First-principles data

At the learned potential, on a structure that it relaxed and DFT didn't level, the (110) surface plane of Co1 Mn1 (space group No. 221) (slab: large) shows an adsorption energy of S by a learned potential, on a structure that it relaxed and DFT didn't of -2.55 eV.
At the learned potential, on a structure that it relaxed and DFT didn't level, the (110) surface plane of Fe4 Si2 Y1 (space group No. 58) (slab: large) shows an adsorption energy of S by a learned potential, on a structure that it relaxed and DFT didn't of -2.62 eV.